First-principles data

Au1 Cu1 O2 (P63/mmc, No. 194), (10-10) slab, 10.3 Å slab by r2SCAN+D4 → workfunction 6.01 eV